{"compound": "I41/amd Sn(100) on F-43m GaN(110)", "method": "r2SCAN+rVV10", "shortest nearest-neighbor distance across the interface [Å]": 2.25, "interface dipole [eV]": -0.33}
{"compound": "P4_12_12 TeO2(100)/P2_1/c La2SiO5(10-1)", "method": "r2SCAN+rVV10", "ideal work of separation [J m-2]": 0.76, "shortest nearest-neighbor distance across the interface [Å]": 2.14, "interface dipole [eV]": -0.18}
{"compound": "P4_2/nmc HfO2(100) (distorted by relaxation)/Fm-3m Ag(110)", "method": "r2SCAN+rVV10", "remark": "an idealized interface; this method failed its lab check", "ion-clamped inverse interfacial capacitance Ci⁻¹ [m²/F]": 2.7, "ΔEOT (frozen ions) [Å]": 0.9}
{"compound": "Fm-3m SrSe(100)/P-4m2 AlInP2(100) [zincblende (110)]", "method": "r2SCAN+rVV10", "ideal work of separation [J m-2]": 0.42, "shortest nearest-neighbor distance across the interface [Å]": 2.48, "interface dipole [eV]": -1.43}
{"compound": "Pm-3m YZn(110) on a C2/c GdNbO4(010) substrate", "method": "r2SCAN+rVV10 with HSE06 band edges", "remark": "this method failed a lab check: a barrier's change between two metals on one substrate; 4f levels left out", "n-SBH [eV]": 0.56, "p-SBH [eV]": 4.63}
{"compound": "Ni(111) on RuO2(110) (rutile structure)", "method": "r2SCAN+rVV10", "interfacial distance [Å]": 1.28}
{"compound": "β-Al0.5In0.25Ga1.25O3/β-Ga2O3 heterojunction, coherently strained to (010)-oriented β-Al0.75Ga1.25O3", "method": "a dielectric-dependent hybrid + spin-orbit coupling", "conduction-band offset (β-Ga2O3 minus β-Al0.5In0.25Ga1.25O3) [eV]": -0.202, "calculated band gap of β-Al0.5In0.25Ga1.25O3 [eV]": 5.239, "calculated band gap of β-Ga2O3 [eV]": 5.204}
{"compound": "Rh2P deposited on AlN(0001)", "method": "r2SCAN with HSE06 band edges", "remark": "this method failed its lab check", "n-SBH [eV]": 2.19, "p-SBH [eV]": 3.42}